Computed values

Within r²SCAN, Ba1 Ge1 In2 Pd1 (I4mm, no. 107) is found to have a modulus of elasticity in shear of 29 GPa and a tensile modulus of 75 GPa.

Mn1 Pt6 Sb1 (Fm-3m, no. 225) was studied in r²SCAN, where its modulus of elasticity in shear equals 59 GPa and its tensile modulus equals 163 GPa.

stannite-type CZTSe was studied in r²SCAN, where its modulus of elasticity in shear equals 27 GPa and its tensile modulus equals 70 GPa.

Within r²SCAN, B6 Nb2 V1 (P6/mmm, no. 191) is found to have a modulus of elasticity in shear of 224 GPa and a tensile modulus of 536 GPa.

Ag1 Ba2 Te4 (P-4m2, no. 115) was studied in r²SCAN, where its modulus of elasticity in shear equals 17 GPa and its tensile modulus equals 45 GPa.

Within r2SCAN+rVV10, S2 Te1 Y4 (Cmcm, no. 63) is found to have a modulus of elasticity in shear of 22 GPa and a tensile modulus of 62 GPa.

Within r2SCAN+rVV10, As1 Ge3 K1 P2 (Pmc21, no. 26) is found to have a modulus of elasticity in shear of 14 GPa and a tensile modulus of 37 GPa.

Y2B3C2 (Cmmm) was studied in r²SCAN, where its modulus of elasticity in shear equals 63 GPa and its tensile modulus equals 166 GPa.

PbNiO3 (lead nickelate) (R3c, no. 161) was studied in r²SCAN, where its modulus of elasticity in shear equals 67 GPa and its tensile modulus equals 174 GPa.

Within r²SCAN, Y2Ru2Si (Immm) is found to have a modulus of elasticity in shear of 27 GPa and a tensile modulus of 76 GPa.

Within r²SCAN, Ra2Pb(AsO4)2 (R-3m) is found to have a modulus of elasticity in shear of 32 GPa and a tensile modulus of 85 GPa.

Within r²SCAN, As1 Cu1 Ge1 Te1 (Pca21, no. 29) is found to have a modulus of elasticity in shear of 31 GPa and a tensile modulus of 80 GPa.

Within r²SCAN, Co4 Ge6 In1 (I-42m, no. 121) is found to have a modulus of elasticity in shear of 69 GPa and a tensile modulus of 178 GPa.

Cu2 Li1 P2 Sm1 (P-3m1, no. 164) was studied in r²SCAN, where its modulus of elasticity in shear equals 62 GPa and its tensile modulus equals 153 GPa.

Co4Ir (I4/m) was studied in r²SCAN, where its modulus of elasticity in shear equals 102 GPa and its tensile modulus equals 265 GPa.

I2 Sn1 Y2 (R-3m, no. 166) was studied in r2SCAN+rVV10, where its modulus of elasticity in shear equals 15 GPa and its tensile modulus equals 37 GPa.